Calculations on trigonal Hf3P2S3 (P3m1) with r2SCAN+rVV10 yield a net spin moment of 0.00 μB per atom. Calculations on orthorhombic NbNF2 (Pna2_1) with r2SCAN+rVV10 yield a net spin moment of 0.00 μB per atom. Calculations on tetragonal CaTi4O9 (P4/n) with r²SCAN yield a net spin moment of 0.00 μB per atom. With r2SCAN+rVV10, we obtain for monoclinic YBiIrSe5 (Pm) (remark: the magnetic order is undecided) a net spin moment of 0.01 μB per atom. Calculations on rock-salt aluminum phosphide with r2SCAN+rVV10 yield a net spin moment of 0.00 μB per atom. With r2SCAN+rVV10, we obtain for tetragonal Bi2ZrO5 (P4_2) a net spin moment of 0.00 μB per atom. With r2SCAN+U, we obtain for tetragonal KSr2Ni2O6 (I4/mmm) (remark: the magnetic order is undecided) a net spin moment of 0.09 μB per atom. Calculations on rhombohedral Fe3GaAs2 (R-3m) with r²SCAN (remark: the magnetic order is undecided) yield a net spin moment of 1.26 μB per atom. With HSE06, we obtain for monoclinic Al4SiO8 (P2_1/c) a net spin moment of 0.00 μB per atom. Calculations on tetragonal Li5BiO (P4/nmm) with r²SCAN yield a net spin moment of 0.00 μB per atom. With r²SCAN, we obtain for Rh3Sn (I4/mmm) a net spin moment of 0.00 μB per atom. Calculations on tetragonal MnPd5As (P4/mmm) with r²SCAN yield a net spin moment of 0.66 μB per atom. With r²SCAN, we obtain for Zr2Mo3O10 (P-1) a net spin moment of 0.00 μB per atom. With r²SCAN, we obtain for Co2(CN2)N (P-4m2) a net spin moment of 0.00 μB per atom. Calculations on monoclinic Li2NiCoO4 (C2/c) with r2SCAN+U yield a net spin moment of 0.00 μB per atom. Calculations on cubic Nb3Fe3H (Fd-3m) with r²SCAN yield a net spin moment of 0.95 μB per atom.